DFT results

compound  space group  case  method  remark  result
(101) face of alpha-cristobalite SiO2 carrying 4.9 hydroxyls per square nanometre as single silanols  -  surface O atom (bonded to H and Si, and to Fe of the adsorbate; donating an H bond to O; 0.3 Å below the adsorbate-free surface's top heavy atom) beside the adsorbed product of the step Fe(CO)5 → Fe(CO)4* + CO, coverage 0.61 per nm²  r²SCAN on r²SCAN+rVV10 geometries  the product may have lower forms  Bader charge on O in the ground state -1.45 e
HfO2(-111) (monoclinic, hydroxylated, 2.3 terminal OH nm⁻² + 2.3 bridging OH nm⁻²)  -  surface O atom (bonded to Hf, and to Si of the adsorbate; accepting an H bond from O; level with the adsorbate-free surface's top heavy atom) beside the adsorbed product of the step O-Si(OEt)3* + H2O → O-Si(OH)(OEt)2* + EtOH (earlier: Si(OEt)4 binds at O-H and loses OEt as EtOH), coverage 0.76 per nm²  r²SCAN on r²SCAN+rVV10 geometries  the product may have lower forms  Bader charge on O in the ground state -1.48 e; Bader charge on O in the core-hole state, including the charge of the hole -0.85 e
one additional O atom incorporated in an amorphous Pd80Si20 matrix  -  in one cell, at the highest saddle of the easiest endless path, with nearby atoms Pd 2.13, Pd 2.15, Pd 2.24, Pd 2.24, Pd 2.61, Pd 2.64 Å away  DFT-r2SCAN  a learned potential made the glass  Bader charge on O -0.93 e; estimated partial volume per O atom 8.6 Å^3; largest single-atom displacement in the host matrix (species: Pd) 0.71 Å
ordered Hf0.5Zr0.5O2  Pc  pair made of O-site C and Hf-site Sc (CO–ScHf), polar orthorhombic phase, Hf and Zr in alternate (001) planes, charge -1, on the O site with 2 Hf at 2.04 to 2.13 Å and 1 Zr at 2.17 Å  DFT-r2SCAN  -  Bader partial charge q on one oxygen atom lying 4.1 Å from the defect center -1.33 e; Bader partial charge q on one hafnium atom lying 4.8 Å from the defect center 2.65 e; Bader partial charge q on one oxygen atom lying 5.1 Å from the defect center -1.32 e
Mo(110)/m-HfO2(010)/Mo(110) (+5.6 O/nm²)  -  O atom (bonded to 1 Hf at 1.97 Å and 2 Mo at 1.98 to 2.08 Å; 3.0 Å from the defect's centre; 1.3 Å outside the electrode's outer plane) at interstitial O (3.8 Å into the monoclinic HfO2(010) from the electrode's outer plane) in a stack  DFT-r2SCAN  one small model of the interface; includes a wider rearrangement of the stack; atoms move off their sites  Bader charge on O in the ground state -1.22 e
HfSiO4  I41/amd  N on O's site next to P on Si's site, charge 0  DFT-r2SCAN  -  Bader partial charge q on one oxygen atom lying 1.9 Å from the defect center -1.48 e; mean QTAIM charge q(O) of 2 atoms 2.1 Å from the centre of the defect -1.47 e; Bader partial charge q on one hafnium atom lying 2.5 Å from the defect center 2.71 e; Bader partial charge q on one hafnium atom lying 2.8 Å from the defect center 2.70 e; mean QTAIM charge q(O) of 2 atoms 3.0 Å from the centre of the defect -1.48 e; mean QTAIM charge q(O) of 2 atoms 3.1 Å from the centre of the defect -1.48 e
monoclinic ZrO2  -  pair made of Zr-site La and H in an interstitial position (La_Zr–H_i), charge 0, atom: O with 2 Zr at 1.99 to 2.10 Å and 1 La at 2.25 Å, 2.3 Å from the defect  DFT-r2SCAN  -  ground-state Bader charge of O -1.29 e; Bader charge difference Δq of O (defective minus pristine crystal) 0.01 e
CuAl2  I4/mcm  O-S pair (interstitial O and interstitial S), θ phase structure, 96-site supercell, 2.84 Å apart, sharing 2 host neighbours, O beside 4 Al, S beside 4 Al  DFT-r2SCAN  leaves out electrons at density maxima between the atoms  Bader charge on O -1.80 e; Bader charge on S -1.78 e
hexagonal La2O3  -  pair made of La-site Hf and H in an interstitial position (Hf_La–H_i), charge +2, on the O site with 4 La at 2.37 to 2.45 Å, atom: O with 1 H at 0.99 Å, 5 La at 2.53 to 2.96 Å and 2 O at 2.64 to 2.88 Å, 1.0 Å from the defect  DFT-r2SCAN  -  ground-state Bader charge of O -1.42 e; Bader charge difference Δq of O (defective minus pristine crystal) 0.02 e
CaF2  Fm-3m  O on F's site next to Y on Ca's site, charge 0, atom: O with 1 Y at 2.09 Å and 3 Ca at 2.30 Å, part of the defect  DFT-r2SCAN  -  ground-state Bader charge of O -1.42 e
OH-terminated amorphous Al2O3 (7.2 OH nm⁻²)  -  surface O atom (bonded to 2 Al; 4.9 Å below the adsorbate-free surface's top heavy atom) beside reacted Zr(NEtMe)4 (turned into C12H33N4Zr (with H from the slab, on O)), coverage 0.45 per nm²  r²SCAN on r²SCAN+rVV10 geometries  one small patch, and a learned potential made the glass; the surface is metastable, as it has a lower form; other products may be lower  Bader charge on O in the ground state -1.64 e; Bader charge on O in the core-hole state, including the charge of the hole -0.91 e
Ta4N5  I4/m  oxygen trapped by the tantalum vacancy, O next to 3 Ta and 1 N, host N displaced off the lattice sites  DFT-r2SCAN  -  Bader charge on O -1.24 e; volume of the O atom's Bader basin 12.5 Å^3
fluorinated wurtzite ZnO(10-10), with 11.9 F per nm²  -  O atom (bonded to C, and to Zn of the surface; accepting an H bond from O) of intact adsorbed acetylacetone (enol), coverage 0.75 per nm²  r²SCAN on r²SCAN+rVV10 geometries  the surface is metastable, as it has a lower form; at best metastable, as a reacted form is lower; a bond of the surface opens  Bader charge on O in the ground state -1.21 e; Bader charge on O in the core-hole state, including the charge of the hole -0.73 e; Bader electron gain ΔN of the adsorbate in response to core ionization (overestimates the transferred charge) 0.16
bare MgO(100)  -  surface O atom (bonded to 4 Mg, and to Mo of the adsorbate; 0.5 Å above the adsorbate-free surface's top heavy atom) beside intact adsorbed MoF6, coverage 0.71 per nm²  r²SCAN on r²SCAN+rVV10 geometries  a bond of the surface opens  Bader charge on O in the ground state -1.29 e
bare Ni(111)  -  O atom (in ClMoO2; bonded to Mo, and to 2 Ni of the surface) of reacted MoO2Cl2 (split into ClMoO2 (on Ni) and Cl (on Ni)), coverage 1.20 per nm²  r²SCAN on r²SCAN+rVV10 geometries  other products may be lower  Bader charge on O in the ground state -0.96 e; Bader charge on O in the core-hole state, including the charge of the hole -0.69 e; Bader electron gain ΔN of the adsorbate in response to core ionization (overestimates the transferred charge) 0.84
rhombohedral perovskite AlLaO3  -  pair made of La-site Ca and Al-site Hf (CaLa–HfAl), charge 0  DFT-r2SCAN  -  net Bader charge of one oxygen atom located 3.3 Å from the center of the defect, for the lower-valued of 2 kinds of site there -1.56 e; Bader charge on a single O atom at 3.3 Å from the defect centre, the higher of 2 distinct values there -1.46 e; Bader partial charge q on one oxygen atom lying 3.4 Å from the defect center -1.46 e; Bader partial charge q on one oxygen atom lying 3.9 Å from the defect center -1.58 e; Bader partial charge q on one oxygen atom lying 4.0 Å from the defect center -1.57 e; Bader partial charge q on one oxygen atom lying 4.2 Å from the defect center -1.56 e
hydroxylated anatase TiO2(001) at a terminal OH coverage of 4.7 nm⁻²  -  surface O atom (bonded to 2 Ti, and to Si of the adsorbate; 0.7 Å below the adsorbate-free surface's top heavy atom) beside intact adsorbed SiCl4, coverage 0.78 per nm²  r²SCAN on r²SCAN+rVV10 geometries  the real surface's full reconstruction is left out  Bader charge on O in the ground state -1.45 e; Bader charge on O in the core-hole state, including the charge of the hole -0.88 e
clean Si(111) 2×2, adatom/rest-atom reconstructed  -  O atom (bonded to H and C, and to Si of the surface) of intact adsorbed EtOH, coverage 0.65 per nm²  r²SCAN on r²SCAN+rVV10 geometries  the real surface's full reconstruction is left out  Bader charge on O in the ground state -1.28 e; Bader charge on O in the core-hole state, including the charge of the hole -1.03 e; Bader electron gain ΔN of the adsorbate in response to core ionization (overestimates the transferred charge) 0.25
hydroxylated cubic bixbyite Y2O3(111) (3.1 bridging OH/nm²)  -  surface O atom (bonded to H and 3 Y; 0.6 Å below the adsorbate-free surface's top heavy atom) beside reacted hexafluoroacetylacetone (enol) (split into C5HF6O2 (on Y) and H (on O)), coverage 0.52 per nm²  r²SCAN on r²SCAN+rVV10 geometries  other products may be lower  Bader charge on O in the ground state -1.41 e; Bader charge on O in the core-hole state, including the charge of the hole -0.88 e
ZrSiO4  I41/amd  pair made of Zr-site La and Si-site P (LaZr–PSi), charge 0  DFT-r2SCAN  -  mean QTAIM charge q(O) of 2 atoms 1.4 Å from the centre of the defect -1.50 e; Bader partial charge q on one oxygen atom lying 2.5 Å from the defect center -1.49 e; Bader partial charge q on one oxygen atom lying 2.6 Å from the defect center -1.49 e; mean QTAIM charge q(O) of 2 atoms 2.8 Å from the centre of the defect -1.49 e; mean QTAIM charge q(O) of 2 atoms 3.0 Å from the centre of the defect -1.49 e; mean QTAIM charge q(O) of 2 atoms 3.8 Å from the centre of the defect -1.50 e
beta-Ga2O3  C2/m  pair made of Ga-site Ca and Ga-site In (CaGa–InGa), charge -1, on the Ga site with 6 O at 1.94 to 2.07 Å, atom: O with 2 Ga at 1.83 to 2.00 Å, 1 In at 2.17 Å and 1 Ca at 2.27 Å, 2.2 Å from the defect  DFT-r2SCAN  -  ground-state Bader charge of O -1.33 e; Bader charge difference Δq of O (defective minus pristine crystal) -0.02 e
GaAs(110) (clean surface)  -  O atom (bonded to Ga and As of the surface) of adsorbed atomic O, coverage 0.74 per nm²  r²SCAN on r²SCAN+rVV10 geometries  a bond of the surface opens  Bader charge on O in the ground state -1.17 e; Bader charge on O in the core-hole state, including the charge of the hole -0.73 e; Bader electron gain ΔN of the adsorbate in response to core ionization (overestimates the transferred charge) 0.57
amorphous SiO2 sandwiched between TiN(001) electrodes with 1.7 additional O atoms/nm²  -  O atom (bonded to 2 Si at 1.61 to 1.66 Å with an angle of 134°; 2.6 Å from the defect's centre; 3.7 Å into the amorphous SiO2 from the electrode's outer plane) at an O vacancy (3.9 Å into the amorphous SiO2 from the electrode's outer plane) in a stack  DFT-r2SCAN  one small model of the interface  Bader charge on O in the ground state -1.66 e; occupancy gain of the atom carrying the core hole (states within about ±1 eV of E_F) 0.00
pristine Ru(0001)  -  O atom (bonded to C) of intact adsorbed COS, coverage 0.99 per nm²  r²SCAN on r²SCAN+rVV10 geometries  at best metastable, as a reacted form is lower  Bader charge on O in the ground state -1.08 e; Bader charge on O in the core-hole state, including the charge of the hole -0.71 e; Bader electron gain ΔN of the adsorbate in response to core ionization (overestimates the transferred charge) 0.82
OH-terminated amorphous InGaZnO4 (6.9 OH nm⁻²)  -  O atom (in C6H14O2Ti; bonded to C and Ti; one of 2 alike) of the adsorbed product of the step O-H* + O-Ti(OiPr)3* → (O)2Ti(OiPr)2* + iPrOH (earlier: Ti(OiPr)4 binds at O-H and loses OiPr as iPrOH), coverage 0.86 per nm²  r²SCAN on r²SCAN+rVV10 geometries  one small patch, and a learned potential made the glass; the surface is metastable, as it has a lower form; the product may have lower forms  Bader charge on O in the ground state -1.17 e; Bader charge on O in the core-hole state, including the charge of the hole -0.70 e; Bader electron gain ΔN of the adsorbate in response to core ionization (overestimates the transferred charge) 0.26; spread of the O 1s initial-state shifts across like atoms (highest minus lowest) 0.11 eV
Cu2O(111) (clean surface)  -  O atom (in C5HF6O2; bonded to C, and to Cu of the surface; one of 2 alike) of reacted hexafluoroacetylacetone (enol) (split into C5HF6O2 (on Cu) and H (on O)), coverage 0.81 per nm²  r²SCAN on r²SCAN+rVV10 geometries  another termination may be more stable; the surface is metastable, as it has a lower form; includes a rearrangement of the slab; other products may be lower  Bader charge on O in the ground state -1.19 e
bixbyite In2O3  -  pair made of In-site Al and In-site Zr (AlIn–ZrIn), charge +1, on the In site with 6 O at 2.18 Å and the In site with 6 O at 2.13 to 2.23 Å  DFT-r2SCAN  -  Bader partial charge q on one oxygen atom lying 3.9 Å from the defect center -1.32 e; Bader partial charge q on one indium atom lying 3.9 Å from the defect center 1.94 e; Bader partial charge q on one indium atom lying 4.4 Å from the defect center 1.92 e; Bader partial charge q on one indium atom lying 4.6 Å from the defect center 1.92 e; Bader partial charge q on one indium atom lying 5.3 Å from the defect center 1.94 e
rutile GeO2  P42/mnm  Ge-site Cd (CdGe), charge -2  DFT-r2SCAN  -  mean QTAIM charge q(O) of 6 atoms 2.1 Å from the centre of the defect -1.30 e; mean QTAIM charge q(Ge) of 2 atoms 2.9 Å from the centre of the defect 2.61 e; mean QTAIM charge q(O) of 4 atoms 3.3 Å from the centre of the defect -1.30 e; mean QTAIM charge q(Ge) of 3 atoms 3.4 Å from the centre of the defect 2.58 e
4H-SiC(000-1) with a full monolayer of hydrogen atop the surface carbon atoms  -  O atom (in HO2; bonded to O, and to C of the surface) of reacted O2 (turned into HO2 (with H from the slab, on C)), coverage 1.02 per nm²  r²SCAN on r²SCAN+rVV10 geometries  other products may be lower  Bader charge on O in the ground state -0.60 e
β-Si3N4(0001) with 6.0 Si-H and 6.0 NH per nm²  -  O atom (in HO2; bonded to H and O; donating an H bond to N) of reacted O2 (turned into HO2 (with H from the slab, on Si)), coverage 0.67 per nm²  r²SCAN on r²SCAN+rVV10 geometries  other products may be lower  Bader charge on O in the ground state -0.62 e